Calculations on an ordered monolayer of the thiol C6HF5S (R-SH → RS* + H*, R = pentafluorophenyl, H* on a surface anion) on bare monoclinic WO3(001) (1.84 molecules per nm², 1 per cell) with rev-vdW-DF2 (remark: this kind of calculation missed its lab check; protons moved, so the layer isn't quite the equation's product) yield an adlayer thickness from the outermost atom of the uncoated surface to that of the adsorbates, disregarding hydrogen of 3.7 Å.

With rev-vdW-DF2, we obtain for an ordered monolayer of the carboxylic acid C8H8O2 (R-COOH → RCOO* + ½ H2, R = benzyl) on unmodified rhodium (111) (4.02 molecules/nm², 2 per cell) (remark: this kind of calculation missed its lab check) an adlayer thickness from the outermost atom of the uncoated surface to that of the adsorbates, disregarding hydrogen of 6.7 Å.

Calculations on an ordered monolayer of the phosphonic acid C6H7O3P (R-PO(OH)2 → RPO3H* + H*, R = phenyl, H* on a surface anion) on bare AlN(10-10) (3.24 molecules per nm², 1 per cell) with rev-vdW-DF2 (remark: this kind of calculation missed its lab check; protons moved, so the layer isn't quite the equation's product) yield an adlayer thickness from the outermost atom of the uncoated surface to that of the adsorbates, disregarding hydrogen of 6.5 Å.

With rev-vdW-DF2, we obtain for an ordered monolayer of the phosphonic acid C11H26NO3P (R-PO(OH)2 → RPO3H* + ½ H2, R = 11-aminoundecyl) on pristine (100) face of TiN (3.74 molecules/nm², 1 per cell) (remark: this kind of calculation missed its lab check) an adlayer thickness from the outermost atom of the uncoated surface to that of the adsorbates, disregarding hydrogen of 12.7 Å.

Calculations on an ordered monolayer of the carboxylic acid C8H8O2 (R-COOH → RCOO* + ½ H2, R = benzyl) on unmodified aluminum (111) (4.84 molecules/nm², 2 per cell) with rev-vdW-DF2 (remark: this kind of calculation missed its lab check) yield an adlayer thickness from the outermost atom of the uncoated surface to that of the adsorbates, disregarding hydrogen of 7.5 Å.

With rev-vdW-DF2, we obtain for an ordered monolayer of the alcohol C18H38O (R-OH → RO* + H*, R = octadecyl, H* on a surface anion) on bare rutile SnO2(110) (4.66 molecules per nm², 2 per cell) (remark: this kind of calculation missed its lab check; sensitive to the slab's thickness; protons moved, so the layer isn't quite the equation's product) an adlayer thickness from the outermost atom of the uncoated surface to that of the adsorbates, disregarding hydrogen of 19.1 Å.

With rev-vdW-DF2, we obtain for an ordered monolayer of the thiol C6H5F9S (R-SH → RS* + H*, R = 1H,1H,2H,2H-perfluorohexyl, H* on a surface anion) on pristine (10-10) face of GaN (2.03 molecules/nm², 1 per cell) (remark: this kind of calculation missed its lab check) an adlayer thickness from the outermost atom of the uncoated surface to that of the adsorbates, disregarding hydrogen of 5.7 Å.

Calculations on an ordered monolayer of the alcohol C12H26O (R-OH → RO* + ½ H2, R = dodecyl) on unmodified gold (111) (3.92 molecules/nm², 2 per cell) with rev-vdW-DF2 (remark: this kind of calculation missed its lab check; without the herringbone reconstruction) yield an adlayer thickness from the outermost atom of the uncoated surface to that of the adsorbates, disregarding hydrogen of 11.9 Å.

With rev-vdW-DF2, we obtain for an ordered monolayer of the phosphonic acid C10H6F17O3P (R-PO(OH)2 → RPO3H* + H*, R = 1H,1H,2H,2H-perfluorodecyl, H* on a surface anion) on bare tetragonal SrTiO3(001), SrO-ended (3.3 molecules per nm², 1 per cell) (remark: this kind of calculation missed its lab check; protons moved, so the layer isn't quite the equation's product; includes a rearrangement of the surface) an adlayer thickness from the outermost atom of the uncoated surface to that of the adsorbates, disregarding hydrogen of 14.9 Å.

With rev-vdW-DF2, we obtain for an ordered monolayer of the alcohol C4H10O (R-OH → RO* + ½ H2, R = butyl) on unmodified iridium (111) (4.49 molecules/nm², 2 per cell) (remark: this kind of calculation missed its lab check) an adlayer thickness from the outermost atom of the uncoated surface to that of the adsorbates, disregarding hydrogen of 5.7 Å.

With rev-vdW-DF2, we obtain for an ordered monolayer of the phosphonic acid C11H25O3P (R-PO(OH)2 → RPO3H* + H*, R = undecyl, H* on a surface anion) on bare wurtzite ZnO(10-10) (3.98 molecules per nm², 2 per cell) (remark: this kind of calculation missed its lab check; a proton has passed between the heads, so the equation gives their average form) an adlayer thickness from the outermost atom of the uncoated surface to that of the adsorbates, disregarding hydrogen of 13.2 Å.

Calculations on an ordered monolayer of the sulfonic acid C6H6O3S (R-SO3H → RSO3* + H*, R = phenyl, H* on a surface anion) on clean β-Ga2O3(010) (4.37 molecules/nm², 3 per cell) with rev-vdW-DF2 (remark: this kind of calculation missed its lab check) yield an adlayer thickness from the outermost atom of the uncoated surface to that of the adsorbates, disregarding hydrogen of 6.1 Å.

With rev-vdW-DF2, we obtain for an ordered monolayer of the alkyne C12H5F17 (R-C≡CH → RCC* + ½ H2, R = 1H,1H,2H,2H-perfluorodecyl) on pristine (110) face of RuAl (2.66 molecules/nm², 1 per cell) (remark: this kind of calculation missed its lab check; r2SCAN+rVV10's magnetism here may be an artefact) an adlayer thickness from the outermost atom of the uncoated surface to that of the adsorbates, disregarding hydrogen of 11.1 Å.

Calculations on an ordered monolayer of the alkene C14H28 (Ge-H* + R-CH=CH2 → Ge-CH2CH2R*, R = dodecyl) on H-terminated Ge(111) (one H per surface Ge atom) (4.81 molecules/nm², 2 per cell) with rev-vdW-DF2 (remark: this kind of calculation missed its lab check) yield an adlayer thickness from the outermost atom of the uncoated surface to that of the adsorbates, disregarding hydrogen of 15.6 Å.

With rev-vdW-DF2, we obtain for an ordered monolayer of the amine C18H39N (R-NH2 → RNH2*, R = octadecyl) on bare β-Mo2N(001) (3.69 molecules per nm², 2 per cell) (remark: this kind of calculation missed its lab check; r2SCAN+rVV10's magnetism here may be an artefact) an adlayer thickness from the outermost atom of the uncoated surface to that of the adsorbates, disregarding hydrogen of 16.2 Å.

With rev-vdW-DF2, we obtain for an ordered monolayer of the carboxylic acid C7HF5O2 (R-COOH → RCOO* + H*, R = pentafluorophenyl, H* on a surface anion) on pristine (-111) facet of monoclinic-phase HfO2 (2.29 molecules/nm², 1 per cell) (remark: this kind of calculation missed its lab check) an adlayer thickness from the outermost atom of the uncoated surface to that of the adsorbates, disregarding hydrogen of 7.0 Å.